According to r2SCAN+rVV10, a neutral interstitial O atom (Oᵢ) in TiMo₃Se₇Te (P1, #1) (24-atom cell, from the pure elements) has an energy of formation of -1.4 eV. At the LDA level, substitutional As on the Si site (As_Si) (next to 3 Co and 1 Ni) in TaCoNiSi₃ (R3m, #160) (1 in 12) shows a N(E) within ~0.4 eV of EF of 0.357 states/eV per atom. According to r2SCAN+D3(BJ)-ATM, substitutional Ag on the Au site (Ag_Au) in Au₂Sn₃ (R3̄c, #167) (1 in 12) has a substitution energy of 0.7 eV. At the r²SCAN level, Ti₃Pd₃GeSi₂ (Imm2, #44) shows a cell volume per atom of 17 Å³ per atom. At the HSE06 level, substitutional Ge on the Si site (Ge_Si) (site 1 of 3) in La₂Pt₃AgSi₄ (P4̄m2, #115) (12.5% Ge) shows a N(E) within ~0.4 eV of EF of 0.334 states/eV per atom. At the N12 level, the (10-10) surface of Cd6Se5Te (P31m) (19.6 Å film) shows a conduction band minimum below the vacuum level of 4.3 eV. At the PBEsol level, CoPt₂Cu₂ (R3̄m, #166) shows a N(E) within ~0.2 eV of EF of 0.787 states/eV per atom, a spin polarization near EF of -52.36 %, a Hill-averaged shear modulus GH of 95.24 GPa, a Young's modulus E in the Hill approximation of 250.1 GPa, an elastic constant C11 of 392.6 GPa and an elastic constant C12 of 154.3 GPa. At the optB88-vdW level, neutral As on the Ga site (As_Ga) (site 1 of 3) in InGa₃Al₂As₆ (Pm, #6) (48-atom cell, from the pure elements) (remark: doubtful: it includes the strain energy of another functional's geometry) shows an energy of formation of 1.9 eV. According to PBEsol, CaSn2Te3 (Immm) has a bulk modulus of 45 GPa. According to MACE-MPA-0 (machine-learned potential), La₈Ir₃ (R3̄, #148) has an elastic constant C44 of 13.33 GPa, an isotropic Poisson ratio (VRH) of 0.347, a longitudinal wave velocity of the polycrystalline aggregate of 2.280 km/s, a vt (polycrystal) of 1.104 km/s and a θD from elastic constants of 115.2 K. According to PBEsol, Nb₂As₃ (C2/m, #12) has a N(E) within ~0.4 eV of EF of 0.499 states/eV per atom. According to EV93, a (100)-oriented surface of BaZnGe₃ (I4mm, #107) (7.1 Å film) (remark: doubtful) has a N(E) within ~0.2 eV of EF of 0.304 states/eV per atom.